Computed values

We ran CCSD(T)//ωB97X-D3(BJ) on the O₂CH⁻ + Pd(O₂CH) fragmentation channel in DEA to gaseous Pd(O₂CH)₂ (remark: not checked against measurements) and found that its 0 K thermochemical threshold energy is 0.09 eV.
When the gas-phase ion-pair formation e⁻ + MgH(NEt2) → MgH⁻ + NEt2⁺ (rearranged) + e⁻ is calculated with r2SCAN-D4//ωB97X-D3(BJ) (remark: not checked against measurements), the 0 K thermochemical threshold energy is 7.33 eV.
When the gas-phase ion-pair formation e⁻ + SiPhCl2 → SiCl2⁻ + Ph⁺ + e⁻ is calculated with CCSD(T)//ωB97X-D3(BJ) (remark: not checked against measurements), the 0 K thermochemical threshold energy is 9.55 eV.
When the gas-phase dissociative electron attachment e⁻ + W(CO)4(NCMe) → W(CO)3(NCMe)⁻ (rearranged) + CO (NCMe: acetonitrile) is calculated with PBE0-D3(BJ)//ωB97X-D3(BJ) (remark: not checked against measurements), the 0 K thermochemical threshold energy is -0.14 eV.
We ran PBE0-D3(BJ)//ωB97X-D3(BJ) on the gas-phase dissociative electron attachment e⁻ + Ti(GeH3)(NMe2)3 → Ti(GeH3)(NMe2)2 + NMe2⁻ (remark: not checked against measurements) and found that its 0 K thermochemical threshold energy is 3.05 eV.
We ran r2SCAN-D4//ωB97X-D3(BJ) on the gas-phase ion-pair formation e⁻ + V(NHMe)4 → V(NHMe)3⁻ + NHMe⁺ (rearranged) + e⁻ (remark: not checked against measurements) and found that its 0 K thermochemical threshold energy is 9.18 eV.
When Cl⁻ loss from gaseous WCl₅(thf) upon electron attachment to leave WCl₄(thf) (thf: tetrahydrofuran) is calculated with PBE0-D3(BJ)//ωB97X-D3(BJ) (remark: not checked against measurements), the 0 K thermochemical threshold energy is -0.69 eV.
When the gas-phase dissociative ionization e⁻ + MoCl5(OSiMe3) → MoCl4(OSiMe3)⁺ + Cl + 2 e⁻ is calculated with B2GP-PLYP-D3(BJ)//ωB97X-D3(BJ) (remark: not checked against measurements), the 0 K thermochemical threshold energy is 9.84 eV.